Computed values

Formula; Symmetry; Functional; Result
Li2VO3; P-1; r²SCAN+U; "density 3.65 g/cm³; energy above competing phases 31 meV/atom"
Ba2SrZr2O7; Cc; DFT (r2SCAN); energy of formation -3.47 eV/atom
Li7Fe9O16; #16; r²SCAN+U; splitting of the conduction edge between the spins 0.04 eV
LiFeAlF6; #5; PBEsol+U+V (U and V by linear response); largest moment of an atom by PBEsol+U+V 3.50 μB
Ca3PbHfO6; R-3c; DFT (r2SCAN); net moment 0.00 μB/atom
TlRhSnBr6; C2; vdW-DF-cx; net moment 0.00 μB/atom
Li7Sn2; #65; DFT (PBE); net moment 0.00 μB/atom
PrFe2P2; #139; DFT (r2SCAN); "shear modulus 56.1 GPa; Young's modulus 141 GPa"
Zn2GaCr3O8; #166; DFT (r2SCAN); theoretical least direct gap 2.76 eV
LiPtAs; P63/mmc; DFT (r2SCAN); net moment 0.00 μB/atom
molybdenum oxytribromide (MoOBr3); #102; r²SCAN+rVV10; volume 25.3 Å³/atom
Y2FeNi6; R-3m; DFT (r2SCAN); energy of formation -0.29 eV/atom